{"compound": "Cu3CdTi4O12", "space_group": "Im-3, cubic", "method": "DFT-HSE06", "heat of formation [eV atom⁻¹]": -2.22}
{"compound": "triclinic cupric tungstate", "space_group": "P-1, triclinic", "method": "RPBE", "remark": "it relaxed far from the starting structure; in its own antiferromagnetic order", "magnetic moment [μB per atom]": 0.00}
{"compound": "Heusler Ru2MnGa", "method": "optB88-vdW", "remark": "in its own antiferromagnetic order", "magnetic moment [μB per atom]": 0.00}
{"compound": "trilithium nitride (Li3N)", "space_group": "P6/mmm, hexagonal", "system": "based on the r2SCAN crystal structure", "measured": "band gap = 2.2 eV (300 K)", "method": "HISS", "theoretical band-gap energy [eV]": 2.57}